Calculated properties

the reaction CHCHCHC* + O* → CCHCHC* + OH* on Mo(110) was studied in RPBE//rev-vdW-DF2, where its activation energy relative to the separately adsorbed reactants equals 1.36 eV. cyclo[C(CHC)CHCCHCHCH]* + O* → cyclo[C(CHC)CCCHCHCH]* + OH* on Ru(0001) was studied in optB88-vdW//rev-vdW-DF2 (remark: the same calculation in rev-vdW-DF2 missed its lab check; a much lower path may exist), where its activation energy relative to the separately adsorbed reactants equals 2.07 eV.